| formula | symmetry | case | method | total magnetic moment per cell [Bohr magnetons] | largest atomic spin magnetic moment [Bohr magnetons] |
|---|---|---|---|---|---|
| RbAuCl4 | C2/c | Se substituting for Cl (4-fold site), 1 in 24 | WC | 1 | 0.368 |
| Rb$_2$PdCl$_4$F$_2$ | C2/m, No. 12 | Cu substitutional on Pd (CuPd), 1/4 substitution | GGA-PBEsol | 1.024 | 0.486 |